{"compound": "monoclinic NaSbS2", "space_group": "Pc, monoclinic", "method": "rev-vdW-DF2", "total magnetic moment per atom [μB per atom]": 0.00}
{"compound": "NaAgI2", "space_group": "P4/nmm", "method": "DFT-r2SCAN", "total magnetic moment per atom [μB per atom]": 0.00}
{"compound": "CeOs3IrB4", "space_group": "P2", "method": "DFT-PBE", "total magnetic moment per atom [μB per atom]": 0.02}
{"compound": "K2NiMo2O8", "space_group": "Cmce", "method": "r²SCAN+U", "total magnetic moment per atom [μB per atom]": 0.00}